DFT results

[GGA-PBEsol] Ag2CaSe2 (P-3m1): hole mass (harmonic mean over directions) = 0.197 m_e, shear modulus (Hill average) = 24.23 GPa, Young's modulus (Hill average) = 64.18 GPa, elastic constant C11 = 96.37 GPa, elastic constant C12 = 48.07 GPa
[OFR2] Ni4BC (P4/mmm): formation energy = -0.05 eV/atom
[mTASK] CdSr2Se2F2 (P-4m2) (remark: doubtful): hole mass (harmonic mean over directions) = 0.956 m_e
[PET-OMAD-S (machine-learned potential)] YHfZn4 (P4/mmm): bulk modulus = 85 GPa
[r2SCAN meta-GGA] MoPt (P4/mmm) (remark: without LO-TO splitting): highest zone-center phonon frequency = 187 cm-1
[r2SCAN meta-GGA] CaRhGeSi2 (I4mm): density = 5.077 g/cm³, mean distance to the nearest neighbour = 2.512 Å, lattice constant a = 4.173 Å, lattice constant c = 10.21 Å, mean distance from the Ca site to its 17 nearest neighbours = 3.271 Å
[HSE06 hybrid DFT] hexagonal diamond tin, -1.5% biaxial strain in the (0001) plane, other dimensions held: density of states within about 0.2 eV of the Fermi level = 0.009 states/eV per atom, energy relative to the unstrained cell = 5.792 meV/atom, mean in-plane stress, positive in tension = -1.797 GPa
[SevenNet-l3i5 (machine-learned potential)] Al2MnS2Se2 (P1): bulk modulus = 38 GPa